{"compound": "KSnO2", "space_group": "P-1", "method": "r2SCAN+rVV10", "ΔHf [eV/atom]": -1.8}
{"compound": "Ba3InN", "space_group": "P4/mbm, no. 127", "method": "r²SCAN", "ΔHf [eV/atom]": -0.5}